formula & symmetry & method & remark & excess enthalpy over a mechanical mixture of Immm Mg$_{6}$SiGe$_{2}$ and Immm Mg$_{6}$SiSn$_{2}$ [meV/atom] \\
\hline
Mg$_{6}$SiSnGe & Imm2 & DFT (LDA) & doubtful: it includes the strain energy of another functional's geometry & 6.282 \\